Calculated properties

| compound | space group | functional | remark | ΔH_f [eV atom⁻¹] |
|---|---|---|---|---|
| VPt4Se10 | C2/m, no. 12 | r2SCAN+rVV10 | - | -0.50 |
| C16H10ZnN4S4 | C2, no. 5 | r2SCAN+D3(BJ) | doubtful: it includes the strain energy of another functional's geometry | -0.03 |